We ran DFT-PBEsol on cubic Au-Zn compound AuZn [Pm3̄m, #221] (using the CuZn cell parameters) and found that its bulk modulus is 401 GPa.

We ran PET-OMat-S (machine-learned potential) on TaCoAl2 [I4/mmm] (remark: not the ground state) and found that its bulk modulus is 139 GPa.

When L12 Fe3Pt [Pm-3m] is calculated with DFT-PBEsol, the bulk modulus is 184 GPa.

We ran PET-OMat-S (machine-learned potential) on hexagonal Ru-Ni compound Ru₃Ni [P6̄m2, #187] and found that its bulk modulus is 263 GPa.

We ran DFT-PBEsol on Pt3Au [Pm-3m] (on the lattice of Fe3Au) and found that its bulk modulus is 663 GPa.

When MnPt3 [Pm-3m] (on the lattice of MnNi3) is calculated with DFT-PBE, the bulk modulus is 789 GPa.

We ran SevenNet-l3i5 (machine-learned potential) on rhombohedral tantalum niobium nitride (Ta₂NbN₃) [R32, #155] and found that its bulk modulus is 335 GPa.

When rhombohedral In₄P₂BiSb [R3m, #160] is calculated with MACE-MPA-0 (machine-learned potential), the bulk modulus is 45 GPa.